Computed values

Compound & Space group & Case & Method & Defect formation energy [eV] \\
\hline
L12 MnPt3 & Pm-3m & neutral Mn vacancy, 32-atom cell, Mn-rich & PET-OMat-S (machine-learned potential) & 2.08 \\